First-principles data

| Compound | Symmetry | Case | Theory | Remark | Result |
|---|---|---|---|---|---|
| Mg1 Pt2 Ti1 | P4/mmm, #123 | - | r²SCAN+SOC | - | density of states within about 0.2 eV of the Fermi level 0.392 states/eV per atom; largest spin moment on one atom 0.504 μB; largest orbital moment on one atom, in size 0.011 μB |
| F4 N2 Nb1 | P1̄, #2 | - | rVV10 | - | density of states within about 0.2 eV of the Fermi level 0.556 states/eV per atom; shear modulus (Hill average) 8.18 GPa; Young's modulus (Hill average) 21.23 GPa; Poisson's ratio (Hill average) 0.298 |
| 1T-PdSe₂ | - | ε_[0001] = -2%, uniaxial | PBEsol | - | density of states within about 0.2 eV of the Fermi level 0.415 states/eV per atom; mean Fermi velocity 5.833 10⁵ m/s; energy relative to the unstrained cell 1.556 meV/atom; uniaxial stress, positive in tension -1.280 GPa |
| δ-Pd₂Al₃ | P3̄m1, #164 | external pressure of 1.5 GPa | HSE06 | - | density of states within about 0.2 eV of the Fermi level 0.204 states/eV per atom |
| cubic BaFeO₃ | Pm3̄m, #221 | - | rSCAN | - | density of states within about 0.2 eV of the Fermi level 0.135 states/eV per atom; spin polarisation near the Fermi level 64.12 %; largest spin moment on one atom 3.438 μB |
| Bi3 Sb1 Tl4 | P4̄3m, #215 | at the lattice parameters of In₄SbBi₃ | HSE12s | - | density of states within about 0.2 eV of the Fermi level 0.103 states/eV per atom |
| ordered Sn₀.₅Ge₀.₅ | Pmma, #51 | external pressure of 2 GPa | PBEsol | - | density of states within about 0.2 eV of the Fermi level 0.085 states/eV per atom |
| Ag4 Sb1 Sn1 | C2/m, #12 | - | HSE06 | doubtful: the cells may differ in a second way, such as a distortion that only some of them made, so their differences needn't come from the stated change | density of states within about 0.2 eV of the Fermi level 0.245 states/eV per atom |
| Co1 Mn1 Ni1 Pt1 | Pmmm, #47 | (001) plane strained biaxially by -0.75% | PBEsol | - | density of states within about 0.2 eV of the Fermi level 1.119 states/eV per atom; mean Fermi velocity 2.690 10⁵ m/s; spin polarisation near the Fermi level 35.99 %; largest spin moment on one atom 2.838 μB; energy relative to the unstrained cell 1.514 meV/atom; mean in-plane stress, positive in tension -2.708 GPa |
| YCu2Zn3 | P6/mmm | - | BLYP | - | density of states within about 0.2 eV of the Fermi level 0.476 states/eV per atom |
| Ag1 Cu1 Ir1 Ti1 | F4̄3m, #216 | - | HSE12s | - | density of states within about 0.2 eV of the Fermi level 0.535 states/eV per atom; mean Fermi velocity 4.979 10⁵ m/s |
| ordered Sn₀.₅Ge₀.₅As | I4̄2d, #122 | - | HISS | doubtful: it relaxed to a cell whose proportions differ from the given one's by over 8% | density of states within about 0.2 eV of the Fermi level 0.102 states/eV per atom |
| Sc2 Te1 | I4/mmm, #139 | (001) plane strained biaxially by +3% | LDA | - | density of states within about 0.2 eV of the Fermi level 1.051 states/eV per atom; energy relative to the unstrained cell 15.08 meV/atom; mean in-plane stress, positive in tension 3.549 GPa |
| Nb2 Pd1 Pt1 | I4/mmm, #139 | - | HSE06 | - | density of states within about 0.2 eV of the Fermi level 0.563 states/eV per atom; mean Fermi velocity 6.259 10⁵ m/s |
| As2 Cu2 Ti1 | P3̄m1, #164 | at the lattice parameters of Cu₂HfAs₂ | LDA | - | density of states within about 0.2 eV of the Fermi level 0.290 states/eV per atom |
| Te2 Zr1 | R3̄m, #166 | ε_[112̄0] = -1.2%, uniaxial | LDA | - | density of states within about 0.2 eV of the Fermi level 0.306 states/eV per atom; mean Fermi velocity 4.829 10⁵ m/s |